DFT results

- LiSrAsO4 in P31c: DFT-r2SCAN least principal strain coefficient in a field along the polar axis -0.3 pC/N, largest coupling of a shear thickness vibration 1.2 %, largest transverse coefficient e31,f of a clamped film 0.23 C/m², largest harvesting figure e31,f²/ε 0.8 GPa